Within PET-OMat-S (machine-learned potential), orthorhombic HfTi2Fe3Ir3Ga3 (space group Imm2) (remark: without LO-TO splitting) is found to have a top optical phonon of 285 cm-1.

rhombohedral Zr3MoC4 (space group R-3m) was studied in PET-MAD-S 1.6 (machine-learned potential) (remark: without LO-TO splitting), where its top optical phonon equals 651 cm-1.